Simulation summary

orthorhombic Zn$_{2}$MgO$_{3}$ (No. 44), (010) facet, film 9.7 angstroms in thickness by DFT-r2SCAN => mean nearest-neighbor separation 1.922 Å, film thickness t from the outermost nuclear positions 7.971 Å, closest atom–atom distance 1.855 Å
monoclinic ZnCd$_{2}$MgS$_{4}$ (No. 8), (010) facet, film 10.0 angstroms in thickness by PBEsol+D3 => E$_{vac}$ − E$_{VBM}$ 6.19 eV
CoAl2 (P-3m1), (11-20) surface, 5.5 Å film by DFT-PBEsol => density of states within about 0.2 eV of the Fermi energy 0.892 states/eV per atom, degree of spin polarisation around E$_{F}$ -31.22 %, maximum local spin moment 1.087 Bohr magnetons
trigonal Sn$_{2}$GeSe$_{6}$ (No. 162), 2D sheet, 1 layer thick by PBE+D3(BJ) => effective mass of electrons 0.31 m₀